{"compound": "adsorbed Mo(CH2CHCH2)4 on Mo(110) with preadsorbed CO at 9.1 per nm²", "system": "A = 1.75 nm²", "method": "r2SCAN+rVV10//rev-vdW-DF2", "remark": "the same calculation in rev-vdW-DF2 missed its lab check on clean surfaces; includes a transfer of charge that depends on the cell, and is probably overstated; it binds differently on the clean surface", "shift in adsorption energy vs. the clean surface (positive if weaker) [eV]": 1.91}
{"compound": "SiH2Cl adsorbed at 1.8 C6H6 nm⁻² precoverage on the Si-terminated tetragonal MoSi2(112) surface", "system": "A = 1.65 nm²", "method": "optB88-vdW//rev-vdW-DF2", "remark": "the same calculation in rev-vdW-DF2 missed its lab check on clean surfaces; an adsorbed state may be short-lived; the clean surface's cell may differ in width", "shift in adsorption energy vs. the clean surface (positive if weaker) [eV]": 0.09}
{"compound": "MoCl5 on Mo3Si(110) with Si termination and an Cl precoverage of 7.4 per nm²", "system": "A = 1.35 nm²", "method": "r2SCAN+rVV10//rev-vdW-DF2", "remark": "the same calculation in rev-vdW-DF2 missed its lab check on clean surfaces; the layer rearranges into a higher form than its reference, and a lower one may exist; it may split as it lands; it binds differently on the clean surface", "shift in adsorption energy vs. the clean surface (positive if weaker) [eV]": 2.67}
{"compound": "H2O adsorbed on Ir(111) precovered with 2.5 Me-amd per nm²", "system": "1.61 nm² cell, Me-amd: N,N'-dimethylacetamidinate", "method": "optB88-vdW//rev-vdW-DF2", "remark": "the same calculation in rev-vdW-DF2 missed its lab check on clean surfaces; the clean surface's cell may differ in width; it binds differently on the clean surface", "shift in adsorption energy vs. the clean surface (positive if weaker) [eV]": -0.10}
{"compound": "Rh(EtCp)(CO)2 adsorbed on Rh(111) precovered with 5.7 NH per nm²", "system": "A = 1.57 nm²", "method": "optB88-vdW//rev-vdW-DF2", "remark": "the same calculation in rev-vdW-DF2 missed its lab check on clean surfaces; it may split as it lands", "shift in adsorption energy vs. the clean surface (positive if weaker) [eV]": 0.88}
{"compound": "TiCpCl3 adsorbed on Si-terminated C54-TiSi2(111) precovered with 8.8 Si per nm²", "system": "A = 1.82 nm²", "method": "r2SCAN+rVV10//rev-vdW-DF2", "remark": "the same calculation in rev-vdW-DF2 missed its lab check on clean surfaces; the search may have missed a lower arrangement of the layer; the clean surface's cell may differ in width", "shift in adsorption energy vs. the clean surface (positive if weaker) [eV]": -0.08}
{"compound": "adsorbed HI on Ru(0001) with preadsorbed CH2CHCHCH2 at 2.0 per nm²", "system": "A = 1.02 nm²", "method": "optB88-vdW//rev-vdW-DF2", "remark": "the same calculation in rev-vdW-DF2 missed its lab check on clean surfaces; an adsorbed state may be short-lived", "shift in adsorption energy vs. the clean surface (positive if weaker) [eV]": 0.07}
{"compound": "SiCl4 on the Si-terminated RhSi(011) surface (MnP type, axes b < a < c) with a precoverage of 20.2 Rh per nm²", "system": "A = 1.58 nm²", "method": "optB88-vdW//rev-vdW-DF2", "remark": "the same calculation in rev-vdW-DF2 missed its lab check on clean surfaces; it binds differently on the clean surface", "shift in adsorption energy vs. the clean surface (positive if weaker) [eV]": -0.33}
{"compound": "SiH2CH3 at the Si-terminated (111) surface of CoSi2 precovered by 0.7 iPr-dad per nm²", "system": "1.49 nm² cell, iPr-dad: 1,4-diisopropyl-1,4-diazabutadiene", "method": "optB88-vdW//rev-vdW-DF2", "remark": "the same calculation in rev-vdW-DF2 missed its lab check on clean surfaces; the clean surface's cell may differ in width", "shift in adsorption energy vs. the clean surface (positive if weaker) [eV]": -0.08}
{"compound": "EtCp adsorbed on Ni/Si-terminated NiSi(111) precovered with 1.9 (EtCp) per nm²", "system": "A = 1.54 nm²", "method": "r2SCAN+rVV10//rev-vdW-DF2", "remark": "the same calculation in rev-vdW-DF2 missed its lab check on clean surfaces; the clean surface's cell may differ in width", "shift in adsorption energy vs. the clean surface (positive if weaker) [eV]": 0.27}
{"compound": "adsorbed RuF5 on the aluminum-terminated (100) surface of RuAl already bearing 5.6 CH3 per square nanometer", "system": "A = 1.07 nm²", "method": "RPBE//rev-vdW-DF2", "remark": "the same calculation in rev-vdW-DF2 missed its lab check on clean surfaces; the layer rearranges into a higher form than its reference, and a lower one may exist; it may split as it lands", "shift in adsorption energy vs. the clean surface (positive if weaker) [eV]": 2.30}